{"formula": "gaseous MnCp(CO)(SMe2)", "case": "name: carbonyl(cyclopentadienyl)(dimethyl sulfide)manganese", "xc": "r2SCAN-D4//ωB97X-D3(BJ)", "remark": "the singlet is spin-contaminated, so the true gap is probably about twice this", "electronic energy difference (singlet minus triplet) [eV]": 0.20}
{"formula": "gaseous Ni(OH)(hfac)", "case": "name: (hexafluoroacetylacetonato)(hydroxo)nickel", "xc": "ωB97M-V//ωB97X-D3(BJ)", "remark": "the singlet is spin-contaminated, so the true gap is probably about twice this", "electronic energy difference (singlet minus triplet) [eV]": 0.45}
{"formula": "gaseous MnCp(CO)(N2)", "case": "name: carbonyl(cyclopentadienyl)(dinitrogen)manganese", "xc": "r2SCAN-D4//ωB97X-D3(BJ)", "remark": "the singlet is spin-contaminated, so the true gap may differ much; a ground state's spin is unsure", "electronic energy difference (singlet minus triplet) [eV]": 0.25}